Computed values

Within r2SCAN ΔSCF, an O atom (neighbours Ga at 1.85 Å (which has 4 O), In at 2.15 Å (6 O), In at 2.37 Å (4 O), In at 2.44 Å (4 O); 3.06 Å from the defect) at an O vacancy (charge 0; the missing O was bonded to 2 In and 1 Zn; nearest metals In at 1.7 Å, In at 2.0 Å, Zn at 2.6 Å, Ga at 3.4 Å and Ga at 3.7 Å) in amorphous InGaZnO4 (a-InGaZnO4) (remark: not checked against measurements; a learned potential made the glass) is found to have an O 1s core-level shift (CLS) from the mean O binding energy in the pristine film of -0.67 eV.
An O atom (bonded to Ru, and to Si of the surface) of intact adsorbed RuO4 on dried non-crystalline SiO2 with strained, surface-exposed Si and free OH at an areal density of 1.4 nm⁻² (θ = 0.69 nm⁻²) was studied in r2SCAN ΔSCF on r2SCAN+rVV10 geometries (remark: not checked against measurements; one small patch, and a learned potential made the glass; the surface is metastable, as it has a lower form; less sure, as electrons probably drifted into a level that the hole pulls down), where its O 1s CLS vs. Ru-bonded O in gas-phase RuO4 equals -0.79 eV and its final-state term of ΔBE(O 1s) vs. gas-phase RuO4 (reference O bonded to Ru) equals -1.09 eV.
An O atom (bonded to 2 Si at 1.61 to 1.65 Å with an angle of 152°; 4.2 Å from the defect's centre; 0.9 Å into the amorphous SiO2 from the interface) at interstitial H (charge -1; 0.6 Å into the amorphous SiO2 from the interface) in a stack of SiO2/Si(111) interface was studied in r2SCAN ΔSCF on HSE06 geometries (remark: atoms' shifts narrowly missed their lab check; one small model of the interface; a lower structure may be missing), where its O 1s BE shift (reference: mean peak position inside the amorphous SiO2, defect absent) equals -1.36 eV.
An O atom (in C5MoO5; bonded to C; O-C 1.15 Å) of the adsorbed product of the step Mo(CO)6 → Mo(CO)5* + CO on hydroxylated monoclinic HfO2(-111), with 2.3 terminal OH and 2.3 bridging OH per nm² (coverage 0.76 per nm²) was studied in HSE06 ΔSCF on r2SCAN+rVV10 geometries (remark: not checked against measurements; the product may have lower forms), where its core-level O 1s binding-energy shift (relative to O bonded to C in gaseous hexacarbonylmolybdenum) equals -2.02 eV.
An O atom (neighbours Ga at 1.90 Å (which has 5 O), Zn at 1.91 Å (4 O), Zn at 2.01 Å (5 O), Zn at 2.22 Å (4 O)) in amorphous In-Ga-Zn oxide (In:Ga:Zn = 1:3:6) (defect-free, quenched sample 4) was studied in HSE06 ΔSCF on r2SCAN geometries (remark: not checked against measurements; a learned potential made the glass), where its O 1s core-level shift (CLS) from the mean O binding energy in the pristine film equals 0.04 eV.